Within HSE06, FeSeO (P2_1/c) (external pressure of 10 GPa) is found to have a calculated minimum direct band gap of 2.985 eV. the W-Co-Al compound W2Co3Al3 (P4mm) (lattice parameters set to Ti2Co3Al3 values) was studied in AM05, where its density of electronic states g(E) within roughly 0.2 eV on either side of the Fermi level equals 0.835 states/eV per atom.